Computed values

amorphous HfO₂ surface with OH at an areal density of 6.7 nm⁻², Zr atom (bonded to 4 Cl, and to 2 O of the surface) of intact adsorbed ZrCl4, θ = 0.84 nm⁻² by HSE06 ΔSCF on r2SCAN+rVV10 geometries (remark: its lab check passed, but had no case like this; one small patch, and a learned potential made the glass; its calibration, in a metal, may not carry over; a bond of the surface opens; less sure for a transition metal in a compound) => Zr 3d5/2 core-electron binding energy (CEBE) from the adsorbate-free substrate's vacuum level on a scale anchored to one measured line 186.80 eV
F segregant at the O-terminated Mo(110)/SiO₂(0001) coincidence interface (SiO₂ as α-quartz), Γ = 1/1.19 atoms/nm², 17:6 interface supercell, twisted by 4.7°, SiO₂ lattice strained -0.9% and -4.3% by r²SCAN (remark: this method missed its lab check; an idealized interface, with no sites tried inside the SiO2; the partner has distorted; the conductor would break within itself first; the fracture surfaces are metastable; the bare oxygen-rich face may have a lower form) => change in Griffith work of interfacial separation per solute atom (Rice-Wang, negative if embrittling), solute on the molybdenum fracture surface -1.13 eV, segregation-induced change in ideal work of fracture per unit area, solute ending up on the Mo fracture surface -0.15 J/m2
elementary step MoO(NH₃)* → Mo(NH₂)(OH)* on β-Mo₂N(001) with Mo/N termination by harmonic transition-state theory on optB88-vdW//rev-vdW-DF2 (remark: the same calculation in rev-vdW-DF2 missed its lab check on barriers) => log10(k_1/s⁻¹), forward step, T = 200 °C 0.6, log10(k_1/s⁻¹), forward step, T = 300 °C 2.7, log10(k_1/s⁻¹), forward step, T = 400 °C 4.1
α-Al₂O₃, lanthanum-for-aluminum substitution, +1 charge state, S = 1/2, symmetry close to C1 by DD-PBE0 on HSE06 geometries => total spin-up minus spin-down population of the Al atoms -0.02 electrons, total spin-up minus spin-down population of the La atoms 0.03 electrons, total spin-up minus spin-down population of the O atoms 0.99 electrons